First-principles data

With CCSD(T)//ωB97X-D3(BJ), we obtain for the gas-phase ion-pair formation e⁻ + Nb(SH)3 → Nb(SH)2⁺ + SH⁻ + e⁻ (remark: not checked against measurements; the neutral has a lower form) a thermodynamic threshold energy at 0 K of 8.62 eV.